Computed values

Within r²SCAN, AlCZr$_3$ (Cmcm) is found to have a G-modulus of 93.5 GPa, a modulus of elasticity in tension of 228 GPa, a Poisson ratio (ν) of 0.22, a mass density of 5.70 g/cm3, a bulk modulus of 133 GPa and a Ranganathan–Ostoja-Starzewski anisotropy index of 0.14.
CaPd$_2$Zn$_3$ (P6/mmm) was studied in r²SCAN, where its G-modulus equals 40.6 GPa, its modulus of elasticity in tension equals 107 GPa, its Poisson ratio (ν) equals 0.32, its mass density equals 7.20 g/cm3, its bulk modulus equals 94.2 GPa and its Ranganathan–Ostoja-Starzewski anisotropy index equals 0.14.
Within r²SCAN+rVV10, Ag$_2$HfTe$_3$ (P2$_1$/m) is found to have a G-modulus of 14.5 GPa, a modulus of elasticity in tension of 36.3 GPa, a Poisson ratio (ν) of 0.25, a mass density of 7.57 g/cm3, a bulk modulus of 21.1 GPa and a Ranganathan–Ostoja-Starzewski anisotropy index of 2.1.
Within r²SCAN+rVV10, TlI3 (Pnma) is found to have a G-modulus of 6.2 GPa, a modulus of elasticity in tension of 16.4 GPa, a Poisson ratio (ν) of 0.33, a mass density of 6.16 g/cm3, a bulk modulus of 16.0 GPa and a Ranganathan–Ostoja-Starzewski anisotropy index of 1.1.
Within r²SCAN+rVV10, Li2Sn(OH)6·2H2O (P21/c) is found to have a G-modulus of 22.0 GPa, a modulus of elasticity in tension of 57.4 GPa, a Poisson ratio (ν) of 0.30, a mass density of 2.75 g/cm3, a bulk modulus of 48.5 GPa and a Ranganathan–Ostoja-Starzewski anisotropy index of 1.8.
Within r²SCAN, Ti4Nb2Mo (P-1) is found to have a G-modulus of 40.4 GPa, a modulus of elasticity in tension of 111 GPa, a Poisson ratio (ν) of 0.37, a mass density of 6.57 g/cm3, a bulk modulus of 140 GPa and a Ranganathan–Ostoja-Starzewski anisotropy index of 0.80.
C$_3$NNb$_6$ (R3) was studied in r²SCAN, where its G-modulus equals 121 GPa, its modulus of elasticity in tension equals 316 GPa, its Poisson ratio (ν) equals 0.31, its mass density equals 7.84 g/cm3, its bulk modulus equals 272 GPa and its Ranganathan–Ostoja-Starzewski anisotropy index equals 0.15.
Within r²SCAN, trigonal Cr$_5$S$_6$ is found to have a G-modulus of 26.0 GPa, a modulus of elasticity in tension of 70.6 GPa, a Poisson ratio (ν) of 0.36, a mass density of 4.11 g/cm3, a bulk modulus of 82.4 GPa and a Ranganathan–Ostoja-Starzewski anisotropy index of 3.2. In the lab, it shows a density of 4.26 g/cm³ (trigonal).
Cr$_4$Mn$_3$ (I4/mmm) was studied in r²SCAN, where its G-modulus equals 81.2 GPa, its modulus of elasticity in tension equals 188 GPa, its Poisson ratio (ν) equals 0.16, its mass density equals 6.30 g/cm3, its bulk modulus equals 91.9 GPa and its Ranganathan–Ostoja-Starzewski anisotropy index equals 0.32.
AlGa$_5$Y (P4/mmm) was studied in r²SCAN, where its G-modulus equals 25.7 GPa, its modulus of elasticity in tension equals 68.4 GPa, its Poisson ratio (ν) equals 0.33, its mass density equals 5.69 g/cm3, its bulk modulus equals 67.1 GPa and its Ranganathan–Ostoja-Starzewski anisotropy index equals 0.66.
Within r²SCAN+rVV10, La$_6$MnTe$_2$ (P$\bar{6}$2m) is found to have a G-modulus of 21.2 GPa, a modulus of elasticity in tension of 54.4 GPa, a Poisson ratio (ν) of 0.28, a mass density of 6.62 g/cm3, a bulk modulus of 40.9 GPa and a Ranganathan–Ostoja-Starzewski anisotropy index of 0.51.
Within r²SCAN, Ge$_2$Mg$_6$Sr (P4/mmm) is found to have a G-modulus of 32.7 GPa, a modulus of elasticity in tension of 78.9 GPa, a Poisson ratio (ν) of 0.21, a mass density of 3.02 g/cm3, a bulk modulus of 45.1 GPa and a Ranganathan–Ostoja-Starzewski anisotropy index of 0.06.